Simulation summary

BEEF-vdW predicts that CoAu5In2Bi2 in P3m1 (at 0.5 GPa) (remark: doubtful) has a density of states within about 0.2 eV of the Fermi level of 0.499 states/eV per atom.